Calculated properties

When m-hafnium oxide (-2.25% biaxial strain in the (001) plane, other dimensions held) is calculated with DFT-LDA (remark: doubtful), the hole mass (harmonic mean over directions) is 3.617 m_e.

When Cu4P6N12O (space group I-43m, cubic) is calculated with r2SCAN+D4, the density of states within about 0.4 eV of the Fermi level is 0.403 states/eV per atom, the spin polarisation near the Fermi level is -72.84 % and the largest spin moment on one atom is 0.552 μB.

When C28H32HgO9 (space group C2) is calculated with rVV10, the energy of formation is -0.37 eV per atom.

When TaCr2Ga (space group P4/mmm) is calculated with r2SCAN meta-GGA, the energy of formation is 0.01 eV per atom.

When RuCoNiCu2Al5 (space group Amm2) (-3.6% uniaxial strain along [001], other dimensions held) is calculated with r2SCAN meta-GGA, the net moment is 0.04 μB per atom.

We ran r2SCAN meta-GGA on Co4CuNiAl2 (space group Cmmm, orthorhombic) and found that its net moment is 0.77 μB per atom.

We ran r2SCAN+D3(BJ) on Cu4HfZrSe6 (space group Pm) (+1.6% uniaxial strain along [010], other dimensions held) and found that its theoretical smallest direct gap is 0.666 eV.

We ran r2SCAN meta-GGA on InAlSbAs (space group P3m1, trigonal) and found that its volume is 28.9 Å³ per atom.

We ran evGW0@r2SCAN on GaBAs2 (space group P-4m2, tetragonal) and found that its theoretical smallest direct gap is 1.398 eV.

We ran HISS on CoPtSi2 (space group Pmc21, orthorhombic) and found that its elastic Debye temperature is 516.5 K.

When Na4AlGaF10 (space group C2/m, monoclinic) is calculated with HSE06 hybrid DFT, the theoretical smallest direct gap is 8.257 eV and the median energy of the optical transitions is 18.15 eV.

We ran HSE06 hybrid DFT on Re3TiS4Te4 (space group R3m, rhombohedral) and found that its theoretical band gap is 0.00 eV.

When Sr3Ag2Zn2Sb4 (space group P-3m1, trigonal) is calculated with HSE06 hybrid DFT (remark: doubtful: it includes the strain energy of another functional's geometry), the energy of formation is -0.72 eV per atom.

When In6AlAs2Bi5 (space group Cm) is calculated with SevenNet-0 (machine-learned potential) (remark: without LO-TO splitting), the top optical phonon is 269 cm⁻¹.

We ran N12 on Y3Te2S2 (space group C2/m, monoclinic) and found that its density of states within about 0.2 eV of the Fermi level is 0.371 states/eV per atom.

We ran r2SCAN meta-GGA on IrNi3Ge2Si2 (space group Pm) and found that its volume is 13.3 Å³ per atom.

We ran r2SCAN meta-GGA on YPdP (space group P-6m2) and found that its elastic Debye temperature is 340.3 K.

In the lab, SiO2 (P3221) shows a band gap of 9.0 eV (quartz, approximate). When alpha-quartz silica (space group P3221, trigonal) is calculated with DFT (PBEsol), the theoretical band gap is 5.66 eV.

We ran r2SCAN meta-GGA on Pd4CoIr7 (space group C2, monoclinic) and found that its net moment is 0.27 μB per atom.

When Mn2HfWO8 (space group Cmmm, orthorhombic) is calculated with MS-PBEl, the volume is 11.7 Å³ per atom.

When NdSb2O4Cl (space group P4/mmm, tetragonal) is calculated with PBEsol+SOC, the net moment is 0.36 μB per atom.

When VMo2TaSe8 (space group P3m1, trigonal) is calculated with PBEsol+SOC, the density of states within about 0.4 eV of the Fermi level is 0.312 states/eV per atom, the largest spin moment on one atom is 0.889 μB and the largest orbital moment on one atom, in size is 0.008 μB.

When Si2HCl5 (space group P21/c, monoclinic) is calculated with PBE0, the theoretical smallest direct gap is 6.924 eV.

When NbSi (space group Cmmm, orthorhombic) is calculated with LAK, the energy of formation is -0.29 eV per atom.

We ran PBEsol+SOC on Zr3MoCo2Cu2 (space group P4mm, tetragonal) and found that its density of states within about 0.2 eV of the Fermi level is 0.680 states/eV per atom.

We ran WC on LaZr2Pb (space group Cmcm) and found that its volume is 27.5 Å³ per atom.

We ran BEEF-vdW on Ti5Al3C (space group P63/mcm, hexagonal) (on the lattice of Zr5Al3C) and found that its theoretical band gap is 0.00 eV.

When Ba2Al2O5 (space group P4/mmm, tetragonal) is calculated with HSE06 hybrid DFT, the theoretical smallest direct gap is 2.693 eV.

We ran HSE06 hybrid DFT on Rb3TaTe4 (space group I-43m, cubic) (+3.6% biaxial strain in the (001) plane) and found that its density is 4.174 g/cm³, its mean distance to the nearest neighbour is 3.031 Å, its shortest distance from Te to its first shell of neighbours is 2.619 Å, its longest distance from Te to its first shell of neighbours is 2.619 Å and its strain normal to the (001) plane is -0.962 %.

When PbTi3O7 (space group P21/m, monoclinic) (-3% uniaxial strain along [100]) is calculated with GFN1-xTB (tight binding), the energy relative to the unstrained cell is 5.099 meV/atom and the uniaxial stress, positive in tension is -5.134 GPa.

We ran r2SCAN meta-GGA on Ag4SnSiS2Te4 (space group Cm) (+2.4% uniaxial strain along [010]) and found that its volume is 28.6 Å³ per atom.

When AgPbOBr (space group P4/nmm, tetragonal) (at 2 GPa) is calculated with optB88-vdW, the theoretical band gap is 0.29 eV.